Simulation summary

NiAlO₃ (#2), double counting: following, bands: r2scan, kelvin: 600, wavelength: 633 by r²SCAN+DMFT at 600 K with a U on the anions, paramagnetic, at long wavelengths → DMFT refractive index n in the long-wavelength limit 2.28
Ba₂Fe₂As₄O₁₁ (#140) by PBEsol+DMFT at 600 K with no U on the anions, paramagnetic, at long wavelengths → DMFT refractive index n in the long-wavelength limit 1.99
4H-BaSrMn₂O₆ by PBEsol+DMFT at 600 K with no U on the anions, paramagnetic, at long wavelengths → DMFT refractive index n in the long-wavelength limit 2.61
MgRuF₆ (#148), double counting: following, bands: r2scan, kelvin: 1000, wavelength: 633 by r²SCAN+DMFT at 1000 K with no U on the anions, paramagnetic, at long wavelengths → DMFT refractive index n in the long-wavelength limit 1.65
NiGeTeO6 (P-31c) by r²SCAN+DMFT at 600 K with no U on the anions, paramagnetic, at long wavelengths → DMFT refractive index n in the long-wavelength limit 2.03
SrLaNiRuO₆ (#7), j: 0.93, double counting: following, bands: r2scan, kelvin: 600, wavelength: 633 by r²SCAN+DMFT at 600 K with J = 0.93 eV and no U on the anions, paramagnetic, at long wavelengths → DMFT refractive index n in the long-wavelength limit 2.501
beta-oxovanadium(IV) sulfate (#62) by r²SCAN+DMFT at 600 K with no U on the anions, paramagnetic, at long wavelengths → DMFT refractive index n in the long-wavelength limit 1.93 [measured: VO(SO4) (phase not stated): refractive index 1.731 (at 589 nm, least principal value)]
fresnoite-type Rb₂V₃O₈ by r²SCAN+DMFT at 600 K with no U on the anions, paramagnetic, at long wavelengths → DMFT refractive index n in the long-wavelength limit 2.019
dinickel orthosilicate spinel, double counting: following, bands: r2scan, kelvin: 600, wavelength: 633 by r²SCAN+DMFT at 600 K with no U on the anions, paramagnetic, at long wavelengths → DMFT refractive index n in the long-wavelength limit 1.83 [measured: Ni2SiO4 (orthorhombic, Pnma): refractive index 2.019 (at 589 nm, greatest principal value)]
CaFeO₂ (#113), u: 10.0, double counting: following, bands: pbesol, kelvin: 600, wavelength: 633 by PBEsol+DMFT at 600 K with U = 10 eV and no U on the anions, paramagnetic, at long wavelengths → DMFT refractive index n in the long-wavelength limit 2.082
HfV₂O₆ (#60), double counting: following, bands: r2scan, kelvin: 600, wavelength: 633 by r²SCAN+DMFT at 600 K with a U on the anions, paramagnetic, at long wavelengths → DMFT refractive index n in the long-wavelength limit 2.359
langasite-type Sr₃Fe₃TaSi₂O₁₄ by PBEsol+DMFT at 600 K with no U on the anions, paramagnetic, at long wavelengths → DMFT refractive index n in the long-wavelength limit 1.871